Calculated properties

Within PBEsol, CaMgV<sub>2</sub>P<sub>4</sub> (No. 123) is found to have a calculated bandgap energy of 0.00 eV.
cubic strontium titanate (under uniaxial strain of +1.5% in the [001] direction) was studied in PBEsol+U, where its calculated bandgap energy equals 2.04 eV. In experiments on unstrained SrTiO3 (Pm-3m), the band gap is 3.2 eV (298 K).